First-principles data

crystal, system, method, remark, transition level above valence band of amorphous InGaZnO4 (+2/-1) [eV]
carbon on the oxygen site near the interface of a-SiO2 on a-InGaZnO4, "depth in a-InGaZnO4 = 1.7 Å, relative to interface 1", HISS, one site in one model; the glass itself may hold the carrier; includes a wider rearrangement of the stack; the same calculation in HSE06 missed its lab check, 3.48